Calculated properties

Task: estimate the DFT-HSE06 result for an In vacancy near the Al2O3/As-terminated In0.5Ga0.5As(001) interface (2.3 Å into the In0.5Ga0.5As from interface 2, the lower As-terminated (001) face of In0.5Ga0.5As against Al2O3, at a site bonded to 4 As) (remark: one site in one model; one charge is only metastable; includes a wider rearrangement of the stack; this method missed its lab check).
Answer: energy of the -2/-3 transition level relative to the valence-band edge of In0.5Ga0.5As 1.26 eV, depth of the (-2/-3) level below the In0.5Ga0.5As conduction band minimum -0.74 eV, (-2/-3) charge transition level above the a-Al2O3 VBM 4.84 eV and E_C − E_t (-2/-3, a-Al2O3) 0.60 eV